Task: estimate the HSE06 hybrid DFT result for a Ga dopant on a B site (Ga$_{\mathrm{B}}$) in CuRh$_{5}$Sc$_{2}$B$_{2}$ (P4/mbm, no. 127) (1/8 substitution).
Answer: substitutional energy 1.29 eV

Task: estimate the mBEEF result for the (110) surface plane of Mg$_{2}$SeTe (P4/mmm, no. 123) (8.6 Å slab).
Answer: VBM depth below vacuum 5.63 eV

Task: estimate the GGA-PBEsol result for the (110) surface plane of NiO$_{2}$F (C222$_{1}$, no. 20) (4.0 Å slab).
Answer: net magnetization 0.23 μB per atom

Task: estimate the SevenNet-l3i5 (machine-learned potential) result for the (100) surface plane of NbTa$_{6}$ (C2/m, no. 12) (5.1 Å slab).
Answer: surface energy γ 2.18 J m-2

Q: What does BLYP give for Li4Bi4SeS3 (Cm) (remark: doubtful: it includes the strain energy of another functional's geometry)?
A: The ΔH$_{mix}$ relative to LiBiS (P21/m) and LiBiSe (P21/m) is 0.503 meV atom⁻¹.

Task: estimate the r2SCAN+SOC result for MoWC$_{2}$ (Imm2, no. 44).
Answer: density of electronic states g(E) within roughly 0.4 eV on either side of the Fermi level 0.181 states/eV per atom

Q: What does r2SCAN+rVV10 give for Co substituting for Cr (4-fold site) in Ca2Cr2O5 (Cm) (1 in 8) (remark: not the ground state; doubtful: it includes the strain energy of another functional's geometry)?
A: The substitutional energy is 1.44 eV.

Q: What does DFT-LDA give for IrCoGe2Si2 (C2/m)?
A: The density of electronic states g(E) within roughly 0.4 eV on either side of the Fermi level is 0.384 states/eV per atom.

Q: What does HSE06 hybrid DFT give for the (11-20) surface of PdNiF6 (R-3) (7.4 Å film)?
A: The electron affinity χ is 7.17 eV.

Q: What does PBEsol+DMFT give for Ni$_{3}$Rh (P6$_{3}$/mmc, no. 194)?
A: The largest paramagnetic-state d-shell local moment at long times is 0.293 Bohr magnetons, the largest equal-time local magnetic moment of any d shell is 1.234 Bohr magnetons and the quasiparticle mass enhancement is 1.864.

Q: What does DFT-LDA give for a (010) film of MgNi5 (about 11 Å thick)?
A: The net magnetization is 0.36 μB per atom.

Task: estimate the optB88-vdW result for a neutral Si monovacancy (V$_{\mathrm{Si}}$) (site 4 of 8) in SnGe$_{5}$Si$_{8}$ (Cm, no. 8) (42-atom simulation cell).
Answer: theoretical energy separation between the highest filled and lowest empty states 0.000 eV

Q: What does GGA-PBEsol give for SnGe6Se2S3Te2 (Imm2)?
A: The theoretical energy gap is 0.00 eV.

Task: estimate the PBEsol+DMFT result for GaFe$_{4}$Sc (F$\bar{4}$3m, no. 216).
Answer: largest paramagnetic-state d-shell local moment at long times 1.440 Bohr magnetons and largest equal-time local magnetic moment of any d shell 2.203 Bohr magnetons

Task: estimate the r2SCAN meta-GGA result for the (11$\bar{2}$0) surface plane of AlZn$_{3}$ (R$\bar{3}$m, no. 166) (8.4 Å slab).
Answer: surface energy γ 0.83 J m-2

Task: estimate the vdW-DF result for the (110) surface plane of Zn$_{2}$Sr$_{3}$Ba (P4mm, no. 99) (8.3 Å slab) (remark: doubtful).
Answer: density of electronic states g(E) within roughly 0.2 eV on either side of the Fermi level 0.949 states/eV per atom